Computed values

Compound & Symmetry & System & Method & Remark & Result \\
\hline
Cl-covered Co(0001) at a coverage of 1.6 Cl atoms/nm², starting from the clean surface & - & reaction 1/2 Cl2(g) → Cl(surface), surface area of 0.63 nm² per cell & r²SCAN+rVV10 & this method missed its lab check & mean energy change of the reaction on going from zero to this coverage -2.69 eV \\
OsAl & Pm-3m & freestanding 0.43 nm thick membrane with (111) surface orientation, made, atomic layers: 5, termination: Al on both faces & RPBE on rescaled r²SCAN geometries & functionals differ widely on its moments & g(EF), electronic density of states per atom at the Fermi level 0.905 states/(eV atom) \\